Calculated properties

When barium iridium zinc oxide (Ba₂IrZnO₆) (Fm-3m) is calculated with DFT-HSE06 (remark: doubtful), the calculated bandgap energy is 1.50 eV.
We ran PET-OMAD-S (machine-learned potential) on tantalum zinc carbide (Ta₂ZnC) (R-3m) and found that its ΔEf is -0.44 eV per atom.